DFT results

compound & space group & functional & formation energy from the elements [eV atom⁻¹] \\
\hline
FeSc2LaO6 & R3 & PBEsol & -2.94 \\